Calculated properties

Task: estimate the r²SCAN on HSE06 geometries result for the N-Ca pair (N_{O}–Ca_{Hf}) in monoclinic HfO2 (space group #14) (charge -2, spin 1/2, on the O site with 4 Hf at a mean 2.20 Å, about C1 symmetry, nucleus: O with 2 Hf at 1.96 to 2.04 Å and 1 Ca at 2.21 Å, 2.69 Å from the atom with the most spin).
Answer: quadrupolar coupling constant χ of oxygen-17 -0.95 MHz and net spin within the atom's Voronoi cell 0.028 electrons

Task: estimate the PBEsol on HSE06 geometries result for the Zr-Cl pair (Zr_{Al}–Cl_{O}) in corundum (Al2O3) (charge 0, spin 1, about C1 symmetry, nucleus: O with 3 Al at 1.82 to 1.95 Å and 1 Zr at 2.31 Å, 2.31 Å from the atom with the most spin) (remark: the ground state is unsure; the sign means little, as η is near 1).
Answer: quadrupolar coupling constant χ of oxygen-17 2.51 MHz

Task: estimate the r²SCAN on HSE06 geometries result for the Nb-Ga pair (Nb_{Zr}–Ga_{Zr}) in monoclinic ZrO2 (charge +1, spin 1/2, about C1 symmetry, nucleus: O with 3 Zr at 2.04 to 2.18 Å, 2.94 Å from the atom with the most spin) (remark: a lower, rearranged state exists).
Answer: quadrupolar coupling constant χ of oxygen-17 -1.02 MHz and net spin within the atom's Voronoi cell 0.032 electrons

Q: What does DD-PBE0 on HSE06 geometries give for the H-La pair (H_{i}–La_{Hf}) in hafnon (HfSiO4) (charge +2, spin 1, about C1 symmetry, nucleus: O with 1 Si at 1.66 Å and 2 Hf at 2.20 to 2.31 Å, 7.76 Å from the atom with the most spin) (remark: the defect's images may have set the spin's place; the sign means little, as η is near 1)?
A: The quadrupolar coupling constant χ of oxygen-17 is -4.76 MHz.

Q: What does r²SCAN on HSE06 geometries give for the H-H pair (H_{i}–H_{i}) in cubic Y2O3 (charge +1, spin 1/2, about C1 symmetry, nucleus: O with 4 Y at 2.21 to 2.33 Å, 2.55 Å from the atom with the most spin) (remark: this charge is never the stable one)?
A: The quadrupolar coupling constant χ of oxygen-17 is -0.84 MHz and the net spin within the atom's Voronoi cell is 0.053 electrons.

Task: estimate the r²SCAN on HSE06 geometries result for In on Ga's site next to a vacancy of Ga in β-Ga2O3 (space group C2/m) (charge -1, spin 1, on the Ga site with 4 O at a mean 1.84 Å and the Ga site with 6 O at a mean 2.00 Å, about Cs symmetry, nucleus: O with 2 Ga at 1.97 to 1.98 Å, 7.45 Å from the atom with the most spin).
Answer: quadrupolar coupling constant χ of oxygen-17 -13.7 MHz and net spin within the atom's Voronoi cell 0.881 electrons

Q: What does r²SCAN on HSE06 geometries give for the Sc-B pair (Sc_{Mg}–B_{Mg}) in cubic MgO (space group #225) (charge -1, spin 1/2, about Cs symmetry, nucleus: O with 5 Mg at 2.05 to 2.21 Å and 1 Sc at 2.13 Å, 2.96 Å from the atom with the most spin)?
A: The quadrupolar coupling constant χ of oxygen-17 is -1.25 MHz and the net spin within the atom's Voronoi cell is 0.033 electrons.

Task: estimate the r²SCAN on HSE06 geometries result for Cr replacing La (Cr_{La}) in hexagonal La2O3 (charge -2, spin 5/2, about C1 symmetry, nucleus: O with 4 La at 2.33 to 2.65 Å, 2.89 Å from the atom with the most spin) (remark: this charge is never the stable one; the ground state is unsure).
Answer: quadrupolar coupling constant χ of oxygen-17 -1.78 MHz and net spin within the atom's Voronoi cell 0.065 electrons